Calculated properties

a-In–Ga–Zn–O with cation ratio In:Ga:Zn = 4:1:1, O atom (bonded to 2 In and 1 Ga; 2.68 Å from the defect) at an O vacancy holding two H (charge +2; as one H on metal and a hydroxyl; the missing O was bonded to 3 In and 1 Ga; nearest metals In at 2.2 Å, In at 2.2 Å, In at 2.3 Å, Ga at 2.4 Å and In at 3.1 Å) | r2SCAN (remark: not checked against measurements; a learned potential made the glass; without the cell's charged background, about 0.2 eV higher per unit of positive charge; with the core hole its sign may differ) | initial-state oxygen 1s core-electron binding energy minus its mean value in the film without defects 0.02 eV | change in the atom's initial-state O 1s binding energy on introducing the defect 0.27 eV
amorphous InGaZnO4 (cooled at 3 K/ps), O atom (bonded to 3 In and 1 Ga; to 3 In without the defect; 2.74 Å from the defect) at interstitial H (charge -1; as H on metal; nearest metals Zn at 1.6 Å, In at 1.8 Å, In at 3.4 Å, In at 3.4 Å and Zn at 3.4 Å) | r2SCAN (remark: not checked against measurements; a learned potential made the glass; usually not the lowest form at this charge; includes a lasting rearrangement of the glass; without the cell's charged background, about 0.2 eV higher per unit of positive charge; with the core hole its sign may differ) | initial-state oxygen 1s core-electron binding energy minus its mean value in the film without defects -0.24 eV | change in the atom's initial-state O 1s binding energy on introducing the defect 0.31 eV
amorphous Ga-Zn oxide (Ga:Zn = 1:5), O atom (bonded to 4 Zn; 2.97 Å from the defect) at interstitial H (charge +1; as a hydroxyl; nearest metals Zn at 2.4 Å, Zn at 2.6 Å, Zn at 2.6 Å, Zn at 3.0 Å and Ga at 3.0 Å) | r2SCAN (remark: not checked against measurements; a learned potential made the glass; without the cell's charged background, about 0.2 eV higher per unit of positive charge; with the core hole its sign may differ) | initial-state oxygen 1s core-electron binding energy minus its mean value in the film without defects 0.41 eV | change in the atom's initial-state O 1s binding energy on introducing the defect 0.24 eV
amorphous In-Ga mixed oxide with a molar In-to-Ga ratio of 1:1, O atom (bonded to 1 In and 2 Ga; 3.46 Å from the defect) at an O vacancy holding one H (charge +1; as H on metal; the missing O was bonded to 4 In; nearest metals In at 2.2 Å, In at 2.3 Å, In at 2.4 Å, In at 2.5 Å and In at 3.7 Å) | r2SCAN (remark: not checked against measurements; a learned potential made the glass; without the cell's charged background, about 0.2 eV higher per unit of positive charge; with the core hole its sign may differ) | initial-state oxygen 1s core-electron binding energy minus its mean value in the film without defects 0.59 eV | change in the atom's initial-state O 1s binding energy on introducing the defect 0.20 eV
amorphous In-Zn mixed oxide with a molar In-to-Zn ratio of 2:1, O atom (bonded to 2 In and 2 Zn; 3.94 Å from the defect) at interstitial H (charge +1; as a hydroxyl; nearest metals Zn at 2.4 Å, Zn at 2.5 Å, In at 2.6 Å, In at 2.7 Å and In at 2.9 Å) | r2SCAN (remark: not checked against measurements; a learned potential made the glass; without the cell's charged background, about 0.2 eV higher per unit of positive charge; with the core hole its sign may differ) | initial-state oxygen 1s core-electron binding energy minus its mean value in the film without defects 0.20 eV | change in the atom's initial-state O 1s binding energy on introducing the defect 0.00 eV
amorphous In-Ga mixed oxide with a molar In-to-Ga ratio of 3:1, O atom (bonded to 4 In; to 3 In without the defect; 2.56 Å from the defect) at an O vacancy holding two H (charge 0; as two H on metals; the missing O was bonded to 3 In; nearest metals In at 1.9 Å, In at 2.1 Å, In at 2.1 Å, In at 3.7 Å and In at 3.7 Å) | r2SCAN (remark: not checked against measurements; a learned potential made the glass; with the core hole its sign may differ) | initial-state oxygen 1s core-electron binding energy minus its mean value in the film without defects 0.04 eV | change in the atom's initial-state O 1s binding energy on introducing the defect 0.07 eV
a-In–Ga–Zn–O with cation ratio In:Ga:Zn = 1:3:2, O atom (bonded to 2 Ga and 2 Zn; 3.79 Å from the defect) at an O vacancy holding one H (charge -1; as H on metal; the missing O was bonded to 3 Ga; nearest metals Ga at 1.4 Å, In at 2.1 Å, Zn at 2.4 Å, Ga at 3.3 Å and Ga at 3.4 Å) | r2SCAN (remark: not checked against measurements; a learned potential made the glass; metals trap two of the electrons, and in HSE06 such forms are almost never as stable as charge +1; without the cell's charged background, about 0.2 eV higher per unit of positive charge; with the core hole its sign may differ) | initial-state oxygen 1s core-electron binding energy minus its mean value in the film without defects 0.49 eV | change in the atom's initial-state O 1s binding energy on introducing the defect -0.26 eV
a-In–Ga–Zn–O with cation ratio In:Ga:Zn = 1:1:2, O atom (bonded to 1 In and 2 Zn; 3.05 Å from the defect) at an O vacancy (charge 0; the missing O was bonded to 1 In, 1 Ga and 2 Zn; nearest metals Ga at 1.7 Å, Zn at 1.7 Å, In at 1.8 Å, Zn at 2.3 Å and In at 3.4 Å) | r2SCAN (remark: not checked against measurements; a learned potential made the glass; with the core hole its sign may differ) | initial-state oxygen 1s core-electron binding energy minus its mean value in the film without defects -0.12 eV | change in the atom's initial-state O 1s binding energy on introducing the defect 0.05 eV